DFT results

Task: estimate the RPBE result for Pt at the bcc-Mo Σ17 (530)[001] symmetric tilt grain boundary (one impurity atom per 0.87 nm²) (remark: the same calculation in r2SCAN missed its lab check).
Answer: segregation energy from a substitutional site in bulk Mo (negative if bound) (most stable site) -1.27 eV